First-principles data

We ran r2SCAN on Sc2Pt3Sn (P-3m1, trigonal) and found that its avg. Im ε_inter for λ from 800 to 2500 nm is 50.
When ZrTaC (P3m1, trigonal) is calculated with r2SCAN, the imaginary dielectric function ε2 (interband only) at 3 eV is 13 and the imaginary dielectric function ε2 (interband only) at 5 eV is 10.